Simulation summary

monoclinic C8H14INO2Si (P2_1)
functional: HSE
calculated minimum direct band gap: 3.38 eV
calculated band gap with SOC: 3.12 eV
calculated direct gap Eg,dir with spin-orbit coupling included: 3.14 eV